Calculated properties

## adsorption system AlH3(N(CH3)3) on platinum (111)
rev-vdW-DF2 results
remark: this method missed its lab check on binding energies
harmonic free energy of adsorption at 10 Pa (200 °C): 0.61 eV
harmonic free energy of adsorption at 10 Pa (300 °C): 0.84 eV
harmonic free energy of adsorption at 10 Pa (400 °C): 1.07 eV